Computed values

ordered Hf0.5Zr0.5O2 (No. 7), La replacing Hf paired with N replacing O (LaHf–NO), polar orthorhombic phase, Hf and Zr in alternate (001) planes, charge +2, at a 4-fold site of O, C1 symmetry, local vibrational mode: the highest of 2 by RPBE at r2SCAN's lattice (remark: its lab check passed, but had no case like this) => harmonic vibrational wavenumber 937 cm⁻¹
GeSe (amorphous), reaction Ge-Ge + NH3 → Ge-NH2 + H-Ge of one molecule with one Ge-Ge bond, at one 2.5 Å bond picked for a low transition state, with the attacked Ge bonded to 4 Ge, and the leaving Ge to 3 Se and 1 Ge at angles of 92°, 93° and 148° to the bond by r2SCAN+rVV10 (remark: this method missed its lab check on reaction energies; a learned potential made the glass; other bonds change too) => ΔGr (T = 25 °C, pi = 1 bar for every gas) 0.94 eV, ΔGr (T = 400 °C, pi = 1 bar for every gas) 1.58 eV, ΔGr (T = 900 °C, pi = 1 bar for every gas) 2.40 eV